| formula | space group | theory | remark | heat of formation [eV/atom] |
|---|---|---|---|---|
| Ga2SiS | I-42d | vdW-DF2 | - | -0.35 |
| GaCrSe3 | Cmc2_1 | rev-vdW-DF2 | - | -0.52 |
| GeScBiTe4 | I-4m2 | PBEsol | - | -0.41 |
| RhLiNa2H6 | Fm-3m | LDA | - | -0.49 |
| LaLuCr2CSi2 | Cmcm | PET-OMat-S (machine-learned potential) | - | -0.48 |
| Ag2BeSiTe4 | I-4 | LDA | - | -0.11 |
| Li2HOCl | P4mm | r²SCAN+D3(BJ) | - | -1.86 |
| Bi2La3Te | P-3m1 | MS0 | doubtful: it includes the strain energy of another functional's geometry | -1.35 |